DFT results

## Sc2TiRh3 in P4/mmm
r2SCAN results
ρλ product along the least favorable axis: 14.7 ×10⁻¹⁶ Ω m²

## Y6CN2S3 in C2/m
r2SCAN results
E_form: -1.94 eV per atom

## MgPtCuGa in F-43m
r2SCAN results
Fermi-level DOS projected onto Pt 5d orbitals (per eV per Pt atom): 0.24
Fermi-level DOS projected onto Cu 3d orbitals (per eV per Cu atom): 0.087
Fermi-level DOS projected onto Ga 4s orbitals (per eV per Ga atom): 0.086
Fermi-level DOS projected onto Ga 4p orbitals (per eV per Ga atom): 0.45

## CaY2Sc in P4/mmm
r2SCAN results
mean Y spin magnetic moment including the spin polarization it induces: 1 Bohr magnetons

## TcFe2Ba3O9 in P-3m1
r²SCAN+U results
electric field gradient Vzz at Fe: 1.52 ×10²¹ V/m²
electric field gradient asymmetry η at the iron nucleus: 0.00

## ordered Cu3Ta0.5Nb0.5Se4 in F-43m
r²SCAN + SOC results
valence-band spin-splitting energy: 0.00 meV
spin splitting ΔCB: 4 meV
spin-splitting strength α in the conduction band: 0.12 eV Å

## Sr2AsH in P2_1/c
r²SCAN+rVV10 results
theoretical bandgap: 1.80 eV

## In2Au5 in C2/c
r2SCAN results
Fermi-level DOS projected onto Au 5d orbitals (per eV per Au atom): 0.077
Fermi-level DOS projected onto In 5s orbitals (per eV per In atom): 0.14
Fermi-level DOS projected onto In 5p orbitals (per eV per In atom): 0.34